Simulation summary

DFT (PBEsol) predicts that Nb_5 cluster on the clean distorted cubic TaN(100) surface (not reacted with the substrate) (remark: the same calculation in r2SCAN+rVV10 missed its lab check; rests on an intact structure that is metastable against reacting with the surface; a soft, vacancy-free slab, unlike the real crystal) has an energy of the heaped or upright form less the flat-lying form of 0.43 eV. r²SCAN with semicore states predicts that an O atom (bonded to 2 Ga at 1.77 to 1.82 Å) in amorphous In-Ga-Zn oxide (In:Ga:Zn = 2:3:1) (defect-free, quenched sample 7) (remark: such values missed their lab check; a learned potential made the glass) has a quadrupole coupling C_Q of ¹⁷O of 5.37 MHz. binary-encounter-Bethe (BEB) theory on G0W0 levels//ωB97X-D3(BJ) predicts that gaseous RuCl2(CO) (name: carbonyldichlororuthenium) (remark: not checked against measurements) has a total electron-impact ionization cross section at 70 eV of 15.2 Å², a total electron-impact ionization cross section at 100 eV of 14.9 Å², a total electron-impact ionization cross section at 200 eV of 12.0 Å², a total electron-impact ionization cross section at 500 eV of 7.11 Å² and a total electron-impact ionization cross section at 1000 eV of 4.33 Å². RPBE//r²SCAN+rVV10 gives the reaction Al(hfac)* + 2 F* → Al vacancy + AlF2(hfac)(g) at a top Al atom (originally bonded to 6 F) on 6-coordinate surface site on α-AlF3(01-12) (surface area of 1.92 nm² per cell) (remark: not checked against measurements) a desorption energy of the etch product of 2.29 eV. rev-vdW-DF2 predicts that an ordered monolayer of C6H6O (R-OH → RO* + H*, R = phenyl, H* on a surface anion) on unmodified RuO2 (110) surface (surface density 2.55 molecules per nm², 1 in each cell) (remark: this kind of calculation missed its lab check; r2SCAN+rVV10's magnetism here may be an artefact; such changes were mostly too negative; without spin, though the layer may be magnetic) has a change in work function on coating of -0.79 eV. r²SCAN ΔSCF on HSE06 geometries gives a Ga atom (bonded to 4 O at 1.79 to 1.92 Å; 2.7 Å from the defect's centre; 6.8 Å into the amorphous InGaZnO4 from the interface) at an O vacancy (charge +2; 6.3 Å into the amorphous InGaZnO4 from the interface) in a stack of a-HfO2/a-InGaZnO4 stack (remark: atoms' shifts narrowly missed their lab check; one small model of the interface; includes a wider rearrangement of the stack; atoms move off their sites) a core-level Ga 2p binding-energy shift (relative to the same atom without the defect) of 0.32 eV. DFT (PBEsol) gives Al1 Ti1 (No. 123) (L1_0 structure, under hydrostatic tension) a hydrostatic tensile stress (at 12% mean linear strain) of 20.6 GPa, a hydrostatic tensile stress (at 14% mean linear strain) of 21.3 GPa, a hydrostatic tensile stress (at 16% mean linear strain) of 21.5 GPa, a hydrostatic tensile stress (at 18% mean linear strain) of 21.4 GPa and a hydrostatic tensile stress (at 20% mean linear strain) of 21.0 GPa. PBEsol ΔSCF on r²SCAN+rVV10 geometries predicts that a Sb atom (in C2H6NSb; bonded to N, and to 2 O of the surface) of the adsorbed product of the step O-H* + O-Sb(NMe2)2* → (O)2Sb(NMe2)* + HNMe2 (earlier: Sb(NMe2)3 binds at O-H and loses NMe2 as HNMe2) on amorphous SiO2 surface at a coverage of 4.1 OH per nm² (coverage 0.69 × 10¹⁴ cm⁻²) (remark: not checked against measurements; one small patch, and a learned potential made the glass; the surface is metastable, as it has a lower form; the product may have lower forms; less sure, as electrons probably drifted into a level that the hole pulls down) has a core-level Sb 3d5/2 binding-energy shift (relative to Sb bonded to 3 N in gaseous Sb(NMe2)3) of 1.21 eV. hybrid DFT (HSE06) gives a nearest-neighbor Zn_{Ga}–Fe_{Ga} pair in Ga1 N1 (ground-state configuration in each charge state) (remark: its two charges lie on unlike sites or axes; not checked against measurements) a transition level above the valence band top at a hydrostatic volume change of -1.5% (0/-1) of 0.722 eV, a transition level above the valence band top at a hydrostatic volume change of +1.5% (0/-1) of 0.681 eV, a transition level above the valence band top at -2% biaxial strain in the (001) plane (0/-1) of 0.761 eV, a transition level above the valence band top at +2% biaxial strain in the (001) plane (0/-1) of 0.521 eV, a transition level above the valence band top at -1% strain under uniaxial stress along [100] in the most favourable orientation (0/-1) of 0.711 eV and a transition level above the valence band top at +1% strain under uniaxial stress along [100] in the most favourable orientation (0/-1) of 0.677 eV. PBEsol on HSE06 geometries predicts that an N vacancy (charge +3; 6.2 Å into the GaN from the interface at the N face (000-1) of GaN; nearest its centre are Ga at 2.4 Å, Ga at 2.4 Å and Ga at 2.4 Å) in a stack of pseudomorphic Al0.25Ga0.75N on GaN(0001) (remark: atoms' shifts narrowly missed their lab check; one small model of the interface; the alloy is an ordered stand-in) has an initial-state Ga 2p binding-energy shift caused by the defect (mean over 3 atoms 2.4 Å from the defect's centre) of 1.95 eV, an initial-state Ga 2p binding-energy shift caused by the defect (one atom 2.5 Å from the defect's centre) of 1.76 eV, an initial-state N 1s binding-energy shift caused by the defect (mean over 3 atoms 3.2 Å from the defect's centre, the lower in value of 2 sorts there) of 1.18 eV, an initial-state N 1s binding-energy shift caused by the defect (mean over 9 atoms 3.2 Å from the defect's centre, the higher in value of 2 sorts there) of 1.28 eV and an initial-state Ga 2p binding-energy shift caused by the defect (one atom 3.2 Å from the defect's centre) of 1.20 eV. r²SCAN on r²SCAN+rVV10 geometries gives Tc-substituted 2H-WSe2 (P63/mmc, 4.17% of W replaced, N_Tc = 6.7×10²⁰ cm⁻³) (bulk van der Waals crystal, ordered neutral dopants, lattice fixed at undoped-host r2SCAN+rVV10 values, mm2 (C2v) site, without spin-orbit coupling) (remark: not checked against measurements; another form is close in energy, and other methods may prefer it) a magnetic moment per dopant of 0.99 μB, a magnetic moment on Tc of 0.49 μB and a magnetic moment on Tc's neighbors of 0.07 μB. DFT (LDA) predicts that Sr-doped polar orthorhombic (Pca2_1) ZrO2 with Sr on 3.12% of cation sites, compensating vacancies on 1.56% and uncompensated vacancies on 3.12% of the O sites (σ = 0, Zr31SrO61 SQS (one configuration), monodomain, direction 1 = longest axis, direction 3 = +P defined from the fluorite structure) (remark: not checked against measurements) has an elastic constant C44 of 78 GPa, an elastic constant C55 of 81 GPa and an elastic constant C66 of 109 GPa. PBEsol on r²SCAN geometries predicts that palladium impurity atoms dissolved in N1 Nb1 (No. 187) (chemical-potential range limited by precipitation of the pure elements or by vacancies forming spontaneously, without other compounds as competing phases) (remark: not checked against measurements) has an equilibrium activation energy of diffusion as an interstitial, from its most stable site (Nb-rich) of 9.21 eV and an equilibrium activation energy of diffusion as an interstitial, from its most stable site (N-rich) of 11.87 eV. DD-PBE0 on r²SCAN geometries gives one extra Ni atom in porous carbon-doped silicon oxide (SiCOH) with two methyl groups for each three Si (q = -1, EF = Eg/2 above the VBM, average of the lowest-energy sites of all cells) (remark: not checked against measurements; the glass is a bond-switching model) a solution energy (against a free Ni atom) of 2.73 eV. PBE0-D3(BJ) on r²SCAN+rVV10 geometries predicts that the reaction Na-O + HF → Na-F + H-O of one molecule with one Na-O bond in a-Na2Si2O5 (at one 2.39 Å bond picked as typical, with the attacked Na bonded to 4 O, and the leaving O to 1 Si and 5 Na at angles of 80°, 81°, 105°, 117° and 155° to the bond) (remark: a learned potential made the glass) has a theoretical gap of the cell at Γ (before the molecule comes) of 6.20 eV. r²SCAN ΔSCF on r²SCAN+rVV10 geometries gives a surface W atom (bonded to 10 W, and to 3 C and N of the adsorbate; level with the adsorbate-free surface's top heavy atom) beside intact adsorbed benzotriazole on bare W(110) (coverage 0.88 per nm²) (remark: its lab check passed, but had no case like this) a core-level W 4f7/2 binding energy (from the Fermi level, calibrated to one measured line) of 31.33 eV, a core-level W 4f7/2 binding-energy shift (relative to the substrate's own line) of -0.06 eV, an initial-state part of the W 4f7/2 shift (relative to the substrate's own line) of 0.04 eV and a final-state (screening) part of the W 4f7/2 shift (relative to the substrate's own line) of -0.10 eV. hybrid DFT (HSE06) predicts that a nearest-neighbor Zn_{Ga}–Sn_{Ga} pair in monoclinic Ga2O3 (charge +1, spin 1/2, on the Ga site with 4 O at a mean 1.84 Å and the Ga site with 6 O at a mean 2.00 Å, about Cs symmetry, nucleus: Ga with 6 O at 1.92 to 2.08 Å, 2.05 Å from the atom with the most spin, mean of 2 alike) has a quadrupole coupling eQVzz/h of ⁶⁹Ga of 14.3 MHz, a field-gradient asymmetry η of 0.56, a net spin on the atom (in its Voronoi cell) of -0.006 electrons, a net s spin on the atom (in its PAW sphere) of -0.003 electrons, a net p spin on the atom (in its PAW sphere) of -0.006 electrons and a net d spin on the atom (in its PAW sphere) of -0.001 electrons. HSE06 on r²SCAN geometries gives wurtzite CdS (P63mc) with In on 6.25% of the Cd sites (1.2×10²¹ cm⁻³) (periodic array of neutral dopants, at the undoped r2SCAN+rVV10 lattice, no spin-orbit coupling) (remark: this method missed its lab check) a theoretical change in the band gap on doping (between the host-like band edges) of -0.282 eV. rev-vdW-DF2 predicts that the band of the N-C stretch of CH3 bonded to N (mixed with the N-C stretch of CH2 bonded to C and N; C-C stretch of CH3 bonded to C; the highest in wavenumber of 3 such; one mode per cell) at the reacting site after the step N-H* + Hf(NEtMe)4 → N-Hf(NEtMe)3* + HNEtMe on AlN(10-10) surface with each top-layer Al capped by one NH2 and each top-layer N by one H (in-plane cell area of 0.9 nm²) (remark: the product may have lower forms) has a mean length of the stretching bonds of 1.457 Å. LDA on r²SCAN+rVV10 geometries gives a free-standing (001) slab of monoclinic (P21/c) ZrO2 with 6 cation layers (2×1 in-plane supercell, bare slab, 1 Al replacing Zr plus 1 F replacing O in a 54 Å² cell, dopants in the film's middle layers) (remark: not checked against measurements) a solution energy (taking up corundum and HF and giving off monoclinic ZrO2 and H2O) of 0.292 eV per Al and a magnitude of the change on doping in the vacuum-level step of 0.11 eV. ωB97X-D3(BJ) predicts that gaseous Sb(N(CH3)2)2(C2H5) has a dipole moment of 0.64 D. r²SCAN-D4//ωB97X-D3(BJ) predicts that the gas-phase formation of MoO(CH3)2Cl2 and Al(CH3)2Cl from MoO(CH3)Cl3 and Al(CH3)3 via ligand exchange (remark: not checked against measurements) has an activation enthalpy at 298 K (from separated reactants, singlet path) of -23.8 kJ/mol. DFT (r2SCAN) gives a Zn atom (neighbours O at 1.92, 1.95, 2.04 and 2.23 Å; nearest metal Zn at 2.87 Å; 5.14 Å from the defect) at an O vacancy holding one H (charge 0; as H on metal; the missing O was bonded to 1 Ga and 3 Zn; nearest metals Ga at 1.7 Å, Zn at 2.0 Å, Zn at 2.8 Å, Zn at 3.1 Å and Ga at 3.5 Å) in non-crystalline Ga-Zn oxide of metal composition Ga:Zn = 1:2 (remark: a learned potential made the glass; the structure isn't a minimum in HSE06; it may ionize in a larger cell; this form is never the stable one in HSE06) a net s spin on the atom (in its PAW sphere) of 0.008 electrons, a net p spin on the atom (in its PAW sphere) of 0.006 electrons and a net d spin on the atom (in its PAW sphere) of 0.004 electrons. hybrid DFT (HSE06) gives vacant O site near the junction of HfSiO4 with the (001) surface of Si (0.7 Å into the amorphous HfSiO4 from interface 2, the lower (001) face of Si against HfSiO4, total charge +1, reaction: H in the O vacancy → the vacancy + H on a nearby anion) (remark: one path at one site in one model; not checked against measurements) a forward barrier of 2.02 eV, a reverse barrier of 1.03 eV and a reaction energy (final less initial state) of 0.99 eV.